GaN with an a-Pr2Si2O7 overlayer
functional: r²SCAN with hybrid band edges
remark: a learned potential made the glass; 4f levels left out
hole barrier: 0.878 eV

WSi2(110)/BiOBr monolayer contact
functional: r²SCAN+rVV10 with HSE06 band edges
remark: this method failed a lab check: a barrier's change between two contacts, against spectra
hole barrier: 3.645 eV

Pb3Y on a-SiO2
functional: r²SCAN with HSE06 band edges
remark: a learned potential made the glass; doubtful
hole barrier: 5.095 eV

crystalline Ta3NbN4 on a-HfO2, interfacial oxygen 2 nm⁻²
functional: r²SCAN with HSE06 band edges
remark: a learned potential made the glass; doubtful
hole barrier: 3.828 eV

4H-SiC with an a-Al0.9P0.1O1.6 overlayer
functional: r²SCAN with hybrid band edges
remark: a learned potential made the glass
hole barrier: 3.089 eV

GaN with an a-Si0.7Hf0.3O2 overlayer
functional: r²SCAN with hybrid band edges
remark: a learned potential made the glass
hole barrier: 2.071 eV

4H-SiC with an a-Ca0.7Si0.3O1.3 overlayer
functional: r²SCAN with hybrid band edges
remark: a learned potential made the glass
hole barrier: 2.511 eV

crystalline Hf3MoN4 on a-HfO2, interfacial oxygen 4.5 nm⁻²
functional: r²SCAN with HSE06 band edges
remark: a learned potential made the glass; doubtful
hole barrier: 3.654 eV